DFT results

[LDA] Si5C (P3m1), on the lattice of Ge5C (remark: without LO-TO splitting): ω_max(Γ) = 689 1/cm
[GGA-PBEsol] Sr3N2 (P-3m1, no. 164) (remark: without LO-TO splitting): ω_max(Γ) = 395 1/cm
[rVV10] bismuthinite (Bi2S3) (Pnma, no. 62), biaxially strained by +1.5% in the (100) plane (remark: without LO-TO splitting): ω_max(Γ) = 278 1/cm
[HSE] hcp Ti, strained +3% in shear between [11-20] and [1-100] (remark: without LO-TO splitting): ω_max(Γ) = 183 1/cm
[GGA-PBEsol] KLiTe (P6_3/mmc, no. 194) (remark: without LO-TO splitting): ω_max(Γ) = 340 1/cm
[r2SCAN+D3(BJ)] CSe (Pnma, no. 62), at 0.5 gigapascals (remark: without LO-TO splitting): ω_max(Γ) = 1057 1/cm
[LDA] La2Ge2Se (R-3m, no. 166), at 8 gigapascals (remark: without LO-TO splitting): ω_max(Γ) = 236 1/cm
[PET-OMat-S (machine-learned potential)] Nb5Pt (Cmmm, no. 65) (remark: without LO-TO splitting): ω_max(Γ) = 232 1/cm
[r²SCAN] WMoCrC3 (P-6, no. 174) (remark: without LO-TO splitting): ω_max(Γ) = 686 1/cm
[HSE] Cs2TaOCl5 (I4mm, no. 107) (remark: without LO-TO splitting): ω_max(Γ) = 954 1/cm
[r²SCAN] Sn7Si9 (R3m) (remark: without LO-TO splitting): ω_max(Γ) = 463 1/cm
[r²SCAN] TaAl (P-6m2, no. 187) (remark: without LO-TO splitting): ω_max(Γ) = 336 1/cm